Calculated properties

compound & symmetry & functional & theoretical E_g [eV] \\
\hline
PdGeTe & F-43m, no. 216 & hybrid DFT (HSE06) & 0.00 \\